Formula  Symmetry  System  Method  Remark  Result  measured
Ca₂SnO₄  Pbam  P_O defect (4-fold site), 1 of 16 replaced  SOGGA11  doubtful: it includes the strain energy of another functional's geometry  substitution energy E_sub 5.14 eV  -
V₅MnRu₆  Cmmm  -  DFT (PBEsol)  not the ground state  cell volume per atom 13.1 Å³/atom  -
In₄S₃Se₃  Pm  two-dimensional crystal, 1-layer  rVV10  doubtful: the gap is so narrow that the bands may be inverted  harmonic mean of the directional hole effective masses 0.424 mₑ  -
SrSO2  Aea2  -  DFT (r2SCAN)  -  harmonic mean of the directional hole effective masses 1.687 mₑ; polycrystalline shear modulus in the Voigt-Reuss-Hill approximation 18.68 GPa; Hill-averaged Young's modulus 50.74 GPa; Poisson's ratio (Hill) 0.358; polycrystalline longitudinal sound velocity 4.691 km s⁻¹; transverse elastic wave velocity in the polycrystal 2.204 km s⁻¹  -
Fe₄Pd₄Ni  I4/mmm  -  hybrid DFT (HSE06)  doubtful: the cells may be in different spin or electronic states, so their differences needn't come from the stated change  electronic density of states near the Fermi level (within about 0.2 eV) 0.282 states/eV per atom; electron spin polarization in an energy window around EF -27.28 %  -
CaZrMn4Si4  P4/mmm  Ga substituting for Si (site 2 of 2), 1 in 16  DFT (r2SCAN)  doubtful: the average over energy may be far from the value at the Fermi level itself, and can even change the other way  electron spin polarization in an energy window around EF -32.25 %  -
CuGaW2O8  C2/c  neutral Cu vacancy, 48-atom cell  DFT (r2SCAN)  -  average outward displacement of the defect's nearest neighbors 0.067 Å; largest atomic shift in the host crystal 0.100 Å  -
Mn5Si3-type Ti₅Si₃  -  Re_Si defect, 1 of 12 replaced  PET-OMat-S (machine-learned potential)  -  substitution energy E_sub 2.25 eV  -
MoCo₃Ni₄(100)  I4/mmm  6.9 Å slab  HISS  -  net magnetic moment μ 1.29 μB per atom  -
Ba₂Zn₂PBiO  P1  -  DFT (PBEsol)  doubtful: it relaxed to a cell whose proportions differ from the given one's by over 8%  cell volume per atom 23.6 Å³/atom  -
Ir₁₃AuRh₂  Cm  close dopant pair  r²SCAN+SOC  doubtful: it includes the strain energy of another functional's geometry  E(pair) − E(isolated defects) -0.150 eV  -
HfRh₂Ag  P4/mmm  Hf_Ag⁰ defect, supercell size: 32 atoms, reference: pure elements  DFT (PBEsol)  -  defect formation enthalpy ΔHf -1.82 eV  -
VPt₄  C2/m  W_V defect, 1 of 6 replaced  SG4  -  electronic density of states near the Fermi level (within about 0.4 eV) 1.103 states/eV per atom  -
La₂Y₆Ag₃Au  I4mm  -  DFT (PBEsol)  -  compression modulus 52 GPa  -
GaAl₃As₃Sb  Amm2  Be_Al defect (next to 2 As and 2 Sb), 1 of 12 replaced  PET-OMat-S (machine-learned potential)  -  substitution energy E_sub 0.66 eV  -
La₇In  Fm-3m  Pb_In defect, 1 of 4 replaced  DFT (r2SCAN)  -  unit cell dimension a 10.31 Å; change in average atomic volume 0.260 %  -
Ag₂SnSe₃  Fdd2  -  hybrid DFT (HSE06)  -  computed electronic band gap 0.31 eV  Ag2SnSe3 (phase not stated): band gap 0.84 eV (77 K, photoelectric gap, photoconductivity)
orthorhombic MgSiN2  Pna21  Ge substituting for N (site 2 of 2), 1 in 16  DFT (r2SCAN)  -  net spin magnetisation per cell 1 Bohr magnetons; largest atomic spin magnetic moment 0.232 Bohr magnetons  -
V₂Ir₃Zn(110)  P4/mmm  7.9 Å slab  HSEsol  -  E_vac − EF 5.10 eV  -
WReS₃Se  Cm  two-dimensional crystal, 1-layer  MS-PBEl  -  electronic density of states near the Fermi level (within about 0.2 eV) 0.510 states/eV per atom  -
CaMnAsH(100)  P4/nmm  3.8 Å slab  DFT (r2SCAN)  -  surface energy per unit area 0.89 J/m2  -
GeSi₁₁  C222  V_Si⁰ defect (site 3 of 5), 24-atom cell, Ge-rich growth conditions  vdW-DF-cx  doubtful: it includes the strain energy of another functional's geometry  defect formation enthalpy ΔHf 3.35 eV  -
Heusler FeCo2Ge  Fm-3m  Ti substituting for Fe, 1 in 8  DFT (PBEsol)  -  electronic density of states near the Fermi level (within about 0.4 eV) 1.121 states/eV per atom; electron spin polarization in an energy window around EF -60.82 %; net spin magnetisation per cell 39.87 Bohr magnetons; largest atomic spin magnetic moment 2.824 Bohr magnetons  -
HNiOCl(010)  R3m  9.7 Å slab  PBEsol+U  doubtful: it includes the strain energy of another functional's geometry  surface energy per unit area 0.41 J/m2  -
W₃S₄Te₂  Cm  vanadium atom occupying a W lattice site (next to 5 S and 1 Te), 1 of 9 replaced  HSE06+D3(BJ)  doubtful: it includes the strain energy of another functional's geometry  substitution energy E_sub -0.23 eV  -
Zr₂S  P6₃/mmc  Hf_Zr defect, 1 of 16 replaced  GFN1-xTB (tight binding)  doubtful: the cell isn't fully relaxed  electronic density of states near the Fermi level (within about 0.4 eV) 4.166 states/eV per atom  -
Tl₄InI₅(010)  Immm  13.7 Å slab  DFT (PBEsol)  -  E_vac − E_VBM 4.89 eV  -
CuIn  P6/mmm  -  BEEF-vdW  doubtful: it includes the strain energy of another functional's geometry  formation enthalpy 0.05 eV atom⁻¹  -
Nb₆TeSe  Pm-3  -  DFT (PBEsol)  -  formation enthalpy -0.23 eV atom⁻¹  -
MgCdS2  Pna21  (100) surface, 7.1 Å film  DFT (LDA)  -  electron affinity χ 4.19 eV  -
BeCd₃Te₂Se₂  Cmm2  -  DFT (r2SCAN)  -  electron effective mass m* 0.13 mₑ  -
LiInS₂(100)  Pna2₁  3.4 Å slab  MVS  -  electron affinity χ 3.06 eV  -